First-principles data

Crystal, Symmetry, Method, Result
Zn₃SSeTe, "P3m1, no. 156", PET-OMat-S (machine-learned potential), bulk modulus 53 GPa
Al₅In, "C2/m, no. 12", BLYP, density of states within about 0.4 eV of the Fermi level 0.395 states/eV per atom